| Crystal | Space group | Method | Elongation of the Wulff shape | Equilibrium morphology flatness | Percentage area of the main crystallographic form in the equilibrium habit [%] | Wulff-averaged surface energy [J/m²] | Formation energy at a particle size of 5 nm [eV atom⁻¹] | Equilibrium morphology sphericity |
|---|---|---|---|---|---|---|---|---|
| DyNbO4 | I41/a | r2SCAN meta-GGA | 1 | 1.23 | 32 | 1.21 | -3.366 | 0.95 |
| radium barium titanium oxide Ra$_2$BaTiO$_5$ | Fmmm | r2SCAN meta-GGA | 1.13 | 1.03 | 75 | 0.70 | -2.991 | 0.90 |